{"formula": "breaking of the Si-Sn bond in a cluster model of SiGeSn, Si(OH)₃-SnH₃, on reaction with HF in the aqueous phase", "case": "1 M etchant, 3 more waters treated explicitly, associative channel", "xc": "ωB97M-V/SMD//B3LYP-D4", "remark": "this method missed its lab check", "Gibbs energy of the product complex relative to the separated reactants (25 °C) [kJ/mol]": -97.0}
{"formula": "amorphous gallium zinc oxide with an atomic Ga:Zn ratio of 1:1", "case": "O atom (bonded to 1 Ga and 2 Zn; 3.96 Å from the defect) at interstitial H (charge +1; as a hydroxyl; nearest metals Ga at 2.2 Å, Zn at 2.4 Å, Zn at 2.5 Å, Zn at 2.6 Å and Ga at 2.7 Å)", "xc": "LAK on r²SCAN geometries", "remark": "such values missed their lab check; a learned potential made the glass", "quadrupole coupling C_Q of ¹⁷O [MHz]": 4.08}
{"formula": "amorphous-phase InGaZnO₄", "case": "Zn atom (with a share of the trapped electrons; neighbours O at 1.95, 2.00 and 2.14 Å; nearest metal Zn at 2.48 Å; 3.54 Å from the defect) at interstitial H (charge -1; as a hydroxyl; nearest metals Zn at 2.3 Å, In at 2.4 Å, Zn at 2.4 Å, Zn at 2.5 Å and Zn at 2.8 Å)", "xc": "HSE06 ΔSCF on r²SCAN geometries", "remark": "not checked against measurements; a learned potential made the glass; it may ionize in a larger cell; metals trap two of the electrons, and in HSE06 such forms are almost never as stable as charge +1; includes a lasting rearrangement of the glass; without the cell's charged background, about 0.2 eV higher per unit of positive charge", "core-level Zn 2p binding-energy shift (relative to its element's mean in the defect-free film) [eV]": -0.82}
{"formula": "α-cristobalite SiO2(101) with 4.9 single silanols per nm²", "case": "surface O atom (bonded to H and Si, and to Hf of the adsorbate; level with the adsorbate-free surface's top heavy atom) beside the adsorbed product of the step O-Hf(C5H5)(NMe2)2* + NH3 → O-Hf(NH2)(NMe2)2* + CpH (earlier: HfCp(NMe2)3 binds at O-H and loses NMe2 as HNMe2), coverage 0.61 per nm²", "xc": "r²SCAN+rVV10", "remark": "the product may have lower forms", "bond length O-H [Å]": 0.97, "bond length O-Si [Å]": 1.65, "bond length O-Hf (to the adsorbate) [Å]": 2.54}